DFT results

At the DFT (r2SCAN) level, oxygen on a lattice site (O_Ge) in Ge (net charge -2, off-centre O in the optimised geometry, akin to an interstitial with an adjacent vacancy) (remark: rough, as its electronic state depends on the k-points) shows a displacement of O from the lattice site of 1.23 Å.